Task: estimate the PET-OMat-S (machine-learned potential) result for TiMoCo$_4$ (Pmma).
Answer: formation energy -0.1 eV per atom

Task: estimate the r2SCAN meta-GGA result for Si$_2$CGe (P$\bar{4}$m2).
Answer: formation energy 0.3 eV per atom

Q: What does DFT (PBE) give for K$_2$TiAs$_2$ (Ibam)?
A: The formation energy is -0.7 eV per atom.

Task: estimate the PBEsol+D3(BJ) result for Mg$_3$ZnO$_4$ (C2/m) (remark: doubtful: it includes the strain energy of another functional's geometry).
Answer: formation energy -2.5 eV per atom

Task: estimate the DFT (PBE) result for Sc$_3$Al$_2$N$_5$ (R$\bar{3}$m).
Answer: formation energy -1.6 eV per atom

Q: What does DFT (PBE) give for WP$_2$ (I4/mmm) (remark: doubtful: it includes the strain energy of another functional's geometry)?
A: The formation energy is 0.0 eV per atom.

Q: What does DFT (PBEsol) give for Sc$_5$AlN$_6$ (C2/m) (remark: doubtful: it includes the strain energy of another functional's geometry)?
A: The formation energy is -1.9 eV per atom.

Q: What does PBE+U give for Mg$_2$CrMn$_2$O$_8$ (Pmn2$_1$)?
A: The formation energy is -2.3 eV per atom.

Task: estimate the PBE+D3(BJ) result for HgZnS$_2$ (P3m1).
Answer: formation energy -0.6 eV per atom

Task: estimate the PBE+D3 result for In$_2$TeSe (R3m).
Answer: formation energy -0.4 eV per atom

Q: What does DFT (PBE) give for InAlO$_3$ (R3)?
A: The formation energy is -2.2 eV per atom.

Task: estimate the DFT (PBEsol) result for CoNi$_3$SiPb$_3$ (Pm).
Answer: formation energy 0.0 eV per atom

In the lab, MoMnO4 (C2/m) shows a formation enthalpy of -284.8 kcal/mol (298 K, solution calorimetry).
Q: What does DFT (PBE) give for MoMnO$_4$ (Cmmm) (remark: doubtful)?
A: The formation energy is -1.9 eV per atom.

Task: estimate the DFT (PBE) result for SiGe (P6$_3$mc) (initial space group P63mc).
Answer: formation energy 0.0 eV per atom

Q: What does DFT (PBEsol) give for AlInP2 (P4/mmm)?
A: The formation energy is -0.1 eV per atom.

Q: What does DFT (PBE) give for IrCoSi$_2$ (P4/mmm)?
A: The formation energy is -0.3 eV per atom.